DFT results

| crystal | theory | remark | ΔE<sub>seg</sub> (reference: most stable solute site in bulk Ru, negative = segregation favored) [eV] |
|---|---|---|---|
| N diffusion along the Σ7 (0001) twist grain boundary in hcp Ru | RPBE | the same calculation in r2SCAN missed its lab check | -1.37 |